Computed values

We ran PBE on a neutral Nb interstitial in GaNbC2 (space group P63mc) (32-atom cell) and found that its computed widest gap near the Fermi level is 0.201 eV and its computed gap between filled and empty levels is 0.000 eV.
We ran PBEsol on IrCu3Al5 (space group Imm2, #44) (remark: doubtful: the k-mesh, or the interpolation on it, may be too coarse) and found that its density of states within about 0.2 eV of the Fermi level is 0.347 states/eV per atom.
We ran PBEsol on Li2Ga2TaVS8 (space group C2/m, #12) and found that its magnetic moment is 0.14 μB per atom.
We ran SCAN on a gallium dopant on a germanium site (Ga_Ge) (next to 1 Ge and 3 Sn) in ordered Ge0.75Sn0.25 (space group P3m1, #156) (1-in-27 replacement) and found that its density of states within about 0.4 eV of the Fermi level is 0.122 states/eV per atom.
We ran PBE on TiNbCN (11-20) (space group R3m, #160) (slab thickness = 4.6 Å) and found that its surface energy is 2.93 J/m².
When ordered In0.5Ga0.5N (010) (space group Cm, #8) (slab thickness = 6.7 Å) is calculated with PBEsol, the electron affinity is 4.65 eV.
When LiSbF2Br2 (100) (space group Pmn2_1, #31) (slab thickness = 5.9 Å) is calculated with PBE0@PBE, the computed band gap is 3.99 eV.
We ran PBEsol on NbAl (010) (space group Cmmm, #65) (slab thickness = 12.9 Å) and found that its mean distance to the nearest neighbour is 2.770 Å, its distance between the film's outermost nuclei is 10.67 Å and its shortest distance between two atoms is 2.769 Å.
We ran GFN1-xTB (tight binding) on ZrMoS4 (space group P-6m2, #187) and found that its density of states within about 0.4 eV of the Fermi level is 0.203 states/eV per atom.
When Tl6SeI5 (space group Imm2, #44) (far configuration) is calculated with rVV10 (remark: doubtful), the net spin moment of the cell is 0.239 μB, the largest spin moment on one atom is 0.066 μB and the interaction energy of the pair (negative for attraction) is -0.182 eV.
When Mg9Te8S (space group R3m) (far pair) is calculated with r²SCAN, the lattice constant a is 13.53 Å, the lattice constant c is 22.00 Å and the shortest distance between the two S atoms is 7.316 Å.
We ran HSE06 on ordered In0.4Al0.6Sb (space group Cm, #8) and found that its computed widest gap near the Fermi level is 1.035 eV and its computed gap between filled and empty levels is 1.035 eV.